Simulation summary

Compound  Functional  Remark  Gate dielectric density [g/cm3]  Electronic contribution to the insulator's dielectric constant
amorphous Hf0.7Al0.3O1.59N0.18 on SiGe  r²SCAN  a learned potential made the glass; this method failed its lab check  7.595  4.007
a-Si₀.₆Al₀.₄O₁.₅₄N₀.₁₇ on top of 4H-SiC  r²SCAN  a learned potential made the glass  2.423  2.402
a-Si₀.₉Hf₀.₁O₂ on top of Si  r²SCAN  a learned potential made the glass; this method failed its lab check  2.778  2.253
a-BTbO₃ on top of GaAs  r²SCAN  a learned potential made the glass; this method failed its lab check  5.478  3.028